DFT results

[ωB97M-V/SMD//B3LYP-D4] the aqueous cleavage of the Si-O bond of Si(OSiH3)2(OH)-OSiH3 (a cluster model of SiO2) by HF with H3PO4, 3 further explicit waters, etchant at 1 mol/L, its parts already together, associative path (remark: this method missed its lab check; the change with temperature is unreliable): effective activation Gibbs energy at 80 °C (maximum rise above the lowest preceding minimum, reactants included) = 73.9 kJ mol⁻¹, common logarithm of the transition-state theory (TST) rate per bond per second with 1 molar pre-associated etchant at 80 °C = 1.9, effective activation Gibbs energy at 160 °C (maximum rise above the lowest preceding minimum, reactants included) = 92.1 kJ mol⁻¹, common logarithm of the transition-state theory (TST) rate per bond per second with 1 molar pre-associated etchant at 160 °C = 1.8
[ωB97M-V/SMD//B3LYP-D4] aqueous oxidation of the Si-Si bond of Si(OSiH3)(SiH3)2-SiH3 (a cluster model of silicon under its native oxide) by HO2⁻, explicit solvation by 3 extra waters, 1 molar etchant, oxidation in more than one elementary step (remark: this method missed its lab check; in ωB97M-V/SMD it lies below a neighboring minimum, so is no barrier from that side): activation free energy from the separated reactants to the first transition state (Si–O bond formation) at 25 °C = 15.1 kJ mol⁻¹
[DFT-HSE06] O vacancy with added 2 H near the interface of nitrided SiO2 on the polar faces of 4H-SiC, 0.9 Å into the amorphous SiO2 from interface 1, the Si face, (0001), of 4H-SiC against nitrided SiO2 (remark: one site in one model; one charge is only metastable; the passivant doesn't stay bonded at the defect; this method missed its lab check): +4/+3 CTL referenced to the 4H-SiC VBM = -0.20 eV, +4/+2 CTL referenced to the 4H-SiC VBM = -1.33 eV, +3/+2 CTL referenced to the 4H-SiC VBM = -2.45 eV
[DFT-r2SCAN] diamond cubic Si (space group Fd-3m, no. 227), chlorine interstitial defect, μ_tot(q = +1) = 0 μB, μ_tot(q = 0) = 1 μB (remark: depends on the cell's size; such values missed their lab check): relaxation energy in charge state +1, from the equilibrium geometry of charge state 0 = 0.02 eV, Huang–Rhys S of the final charge state +1 after a vertical transition at the geometry of charge state 0 = 0.84, ħΩ (charge +1, +1/0 configuration coordinate) = 28 meV, relaxation energy in charge state 0, from the equilibrium geometry of charge state +1 = 0.02 eV, Huang–Rhys S of the final charge state 0 after a vertical transition at the geometry of charge state +1 = 0.74, ħΩ (charge 0, +1/0 configuration coordinate) = 24 meV
[DD-RSH-CAM] γ-InSe (space group R3m), Sn on Se's site, on the 3a site with 3 In neighbours at a mean 2.65 Å (remark: a further charge may be stable; a charge may not be stable): lowest thermodynamically stable charge state = -2 e
[DD-PBE0 on HSE06 geometries] InGaZnO4 (space group P2/m, no. 10), fluorine dopant on an oxygen site adjacent to a lithium dopant on a zinc site, Ga and Zn ordered in rows, charge +2, spin 1, on the O site with 3 In and 1 Zn at a mean 2.12 Å, about C1 symmetry, nucleus: Ga with 5 O at 1.85 to 2.09 Å, 1.97 Å from the atom with the most spin, mean of 2 alike (remark: the isotropic part lacks core polarization): isotropic hf interaction constant a of ⁶⁹Ga = -33.2 MHz, axial hyperfine coupling constant b of ⁶⁹Ga (with A∥ = a + 2b) = 0.53 MHz
[rev-vdW-DF2] atomic oxygen adsorbed on ruthenium (0001) with CO preadsorbed at 7.9 per nm², slab cell with a surface area of 1.02 nm² (remark: this method missed its lab check on clean surfaces): formation energy (reference species: H2O(g), H2(g)) = -0.35 eV, weakening of adsorption relative to the clean surface (positive if weaker) = 0.28 eV
[optB88-vdW on rev-vdW-DF2 geometries] bare monoclinic HfO2(001), ordered monolayer of the phosphonic acid C12H11O3P (R-PO(OH)2 → RPO3H* + H*, R = biphenyl-4-yl, H* on a surface anion) (remark: not checked against measurements; a small difference, which magnifies errors; at one density or more, includes a rearrangement of the surface; at one density or more, protons moved, so the layer isn't quite the equation's product): grafting energy per additional molecule between grafting densities of 2.53 and 3.79 nm⁻² (negative = favourable) = -4.1 eV
[rev-vdW-DF2] CCHCCHCO* → CHCCHC* + CO* on Ni(111): TS bond distance of the cleaving C–C bond = 1.71 Å, imaginary frequency of the transition state (magnitude, rigid slab) = 324 cm-1, net QTAIM charge on the adsorbate in the transition state = -1.16 e, zero-point vibrational energy correction to the forward reaction barrier = -0.09 eV
[ωB97M-V/C-PCM//B3LYP-D4 with no outer waters] the aqueous equilibrium [Cu(H2O)6]²⁺ + HPO4²⁻ ⇌ [Cu(HPO4)(H2O)4] + 2 H2O, ligand, in any protonation state: phosphate (remark: the same calculation in ωB97M-V/SMD missed its lab check): log K for binding at 25 °C = 24.0
[LC-ωPBE-D3(BJ)/SMD//B3LYP-D4] aqueous hydrolysis of the germanium model compound GeF3-GeH3 at the Ge-Ge bond, associative pathway in pure water, 3 extra explicit H2O (remark: this method missed its lab check): ΔG of the reactant complex vs. separated reactants (25 °C) = 28.3 kJ mol⁻¹, relative Gibbs energy of intermediate 1 (adduct, 25 °C, separated reactants = 0) = 10.3 kJ mol⁻¹, relative Gibbs energy of the adduct INT2 (25 °C, separated reactants as zero) = 34.9 kJ mol⁻¹, Gibbs energy of the third transition state relative to the separated reactants (Ge-Ge breaks and 2 H transfers, 25 °C) = 198.1 kJ/mol, G_rel of the product complex (25 °C, reference: infinitely separated reactants) = 16.2 kJ mol⁻¹
[r2SCAN+rVV10//rev-vdW-DF2] CH2OH(ads) → HCHO(ads) + H(ads) on Si-terminated CoSi2(111) (remark: the same calculation in rev-vdW-DF2 missed its lab check): transition-state energy relative to the adsorbed reactant = 0.73 eV
[r2SCAN+rVV10] fluorinated bixbyite Y2O3(111), with 3.1 F per nm², reaction Y* + F* + Hhfac(g) → Y(hfac)* + HF(g) at a top Y atom (originally bonded to 3 O and 3 F), 1.94 nm² cell (remark: not checked against measurements; a state may be metastable): reaction energy of the ligand uptake step = 0.10 eV
[transition-state theory on ωB97M(2)//PBE0-D3(BJ)] gas-phase reaction MoF5 + NH3 → MoF4(NH2) + HF (remark: not checked against measurements; the reactants first form a complex; the barrier from the reactants' complex may be much higher): log10 of the reaction frequency per molecule (s⁻¹) in 100 Pa of co-reactant at 200 °C = 1.8, log10 of the reaction frequency per molecule (s⁻¹) in 100 Pa of co-reactant at 300 °C = 1.9, log10 of the reaction frequency per molecule (s⁻¹) in 100 Pa of co-reactant at 400 °C = 1.9
[DFT-r2SCAN] quartz (SiO2) (space group P3221, no. 154), hafnium interstitial migration, path: the lowest for long-range travel along one line, charge +4 (remark: depends on the cell's size; a rival form or path lies close; not checked against measurements): migration volume (positive if pressure raises the barrier) = 9.2 Å3, slope of migration energy vs. tensile biaxial strain in the (001) plane = -140 meV/%, smallest signed change in migration barrier per unit tensile strain over all orientations, uniaxial stress along [100] = -82 meV/%, maximum strain derivative of the migration barrier over orientations, uniaxial stress along [100] (tensile strain positive) = -34 meV/%
[PBE0-D3(BJ)] gas-phase reaction SnCl2(OiPr)2 → SnCl2(OiPr) + OiPr: length of the Sn-O bond to the dissociating ligand before dissociation = 1.930 Å, overall Wiberg-Mayer bond order between the leaving ligand and the rest of the complex = 0.78, relaxed bond stiffness (inverse compliance) of the bond being cleaved = 353 N/m, Bader fragment charge of the leaving ligand before dissociation = -0.57 e, vertical bond dissociation energy, electronic energy only = 317 kJ mol⁻¹
[rev-vdW-DF2//r2SCAN+rVV10] Co (0001), bare, reaction [C5H14NSi]* + MoO2Cl2 → Cl* + [C5H14NSi]MoO2Cl* at a full inhibitor layer of (dimethylamino)trimethylsilane (bound by SiMe3(NMe2) → SiC5H14N* + ½ H2; 2.0 per nm²), less one molecule per cell,, in-plane cell area 1.47 nm² (remark: not checked against measurements; other bonds change too): energy change of reaction from isolated reactants to adsorbed products = -2.53 eV
[rev-vdW-DF2] bare monoclinic WO3(001), ordered monolayer of the thiol C4H10S (R-SH → RS* + H*, R = butyl, H* on a surface anion), 1.84 molecules per nm², 1 per cell (remark: protons moved, so the layer isn't quite the equation's product): no. of gauche bonds in tails = 0 per cell, average number of bonds anchoring the adsorbate to the surface = 1 per molecule, S–W adsorption bond length (S of the molecule, W of the surface) = 2.86 Å
[r2SCAN-D4//ωB97X-D3(BJ)] gaseous Zr(NMe2)2, name: bis(dimethylamido)zirconium (remark: not checked against measurements; a ground state's spin is unsure): adiabatic IP = 5.42 eV, EA_v = 0.22 eV, adiabatic electron affinity (EA_a) = 0.31 eV
[r2SCAN+rVV10//rev-vdW-DF2] SiHBr(ads) on NbSi2(10-12) with Si termination (remark: the same calculation in rev-vdW-DF2 missed its lab check): reaction energy to form it from the gases SiH4, HBr and H2 = -1.76 eV
[ωB97M-V//ωB97X-D3(BJ)] gaseous PtCl(CO)2⁻, anion of: dicarbonylchloroplatinum: spin multiplicity of the ground state = 1
[rev-vdW-DF2] Pt(111) with adsorbed cyclo-C(CH3)CH2CH2CH2CH: change in zero-point energy upon adsorption = -0.01 eV, net charge of the adsorbed species by Bader analysis = 0.14 e, work function change upon adsorption at one adsorbate per 1.29 nm² = -0.88 eV, top harmonic vibrational frequency of the adsorbed species = 2993 cm-1
[ωB97M-V/SMD//B3LYP-D4] transition state in the aqueous cleavage of the As-O bond of As(OH)2-OAs(OH)2 (a cluster model of the native oxide of a III-V compound of As) by HF2⁻, 3 further explicit waters, etchant at 1 mol/L, direct path with no adduct; at this point: As-F forms, As-O breaks and H transfer: Wiberg bond index of the As–O bond to the leaving group = 0.41, IAO atomic charge at the As centre = 1.36 e, charge of the departing O atom in the intrinsic atomic orbital basis = -0.84 e, Wiberg bond order of the As–F bond being formed = 0.33
[DFT-r2SCAN] diamond-cubic Ge (space group Fd-3m, no. 227), oxygen at a substitutional site, charge state -2, O relaxed off-center, resembling an interstitial–vacancy pair (remark: rough, as its electronic state depends on the k-points; rough, as an atom is too loosely held to be harmonic; sensitive to a small gap between the defect's levels): O–Ge stretching force constant for the 2 nearest Ge atoms among the neighbors of O and of its initial site = 13.7 eV/Å², O–Ge bond-stretching force constant (3rd closest Ge atom among the neighbours of O and of its original site) = 0.2 eV/Å², longitudinal spring constant between oxygen and its 4th nearest germanium atom among the neighbors of its relaxed and initial positions = 0.4 eV/Å², radial force constant for the 5th to 6th shortest O–Ge contacts (counting Ge atoms neighbouring O or its unrelaxed site) = 0.7 eV/Å²